Computed values

When a neutral vacancy on the germanium sublattice (V<sub>Ge</sub>) in YScGe<sub>2</sub>O<sub>7</sub> in #5 (33-atom cell) is calculated with DD-RSH-CAM, the calculated largest spacing between adjacent energy levels near the Fermi level is 5.370 eV, the calculated occupied-unoccupied gap is 5.370 eV, the net spin magnetisation per cell is 4 Bohr magnetons and the highest spin moment of any atom is 0.911 Bohr magnetons.
We ran MVS on a 2D sheet of MgSn<sub>3</sub>O<sub>4</sub> (magnesium tin oxide) in #12 (2 layers) and found that its ionization energy is 4.91 eV.
When MnFe<sub>5</sub>Al<sub>6</sub> intermetallic in #65 is calculated with SevenNet-0 (machine-learned potential) (remark: without LO-TO splitting), the highest-frequency Γ mode without LO–TO splitting is 319 cm^-1.
When Ni<sub>3</sub>Au<sub>2</sub>In<sub>2</sub> intermetallic in #166 is calculated with r2SCAN meta-GGA, the DOS within ~0.4 eV of E<sub>F</sub> is 0.566 states/eV per atom.
We ran PBE0 on TaCoBa4O8 in Cmmm, no. 65 (remark: doubtful) and found that its calculated largest spacing between adjacent energy levels near the Fermi level is 3.570 eV.
We ran PBEsol+DMFT on Ba<sub>2</sub>Ti<sub>2</sub>O<sub>5</sub> (barium titanium oxide) in #123 and found that its largest lasting magnetic moment of any d shell in the paramagnetic regime is 0.230 Bohr magnetons and its largest instantaneous d-shell moment m<sub>inst</sub> is 1.312 Bohr magnetons.
We ran BEEF-vdW on a 2D sheet of FeGeOSe in #29 (1 layer) (remark: not the ground state) and found that its formation energy is -0.54 eV atom⁻¹.
We ran HSE06 hybrid DFT on a neutral vacancy on the oxygen sublattice (V<sub>O</sub>) (site 4 of 4) in monazite-type EuPO<sub>4</sub> (24-atom cell) and found that its spin polarization near E<sub>F</sub> is 100 % and its net spin magnetisation per cell is 26 Bohr magnetons.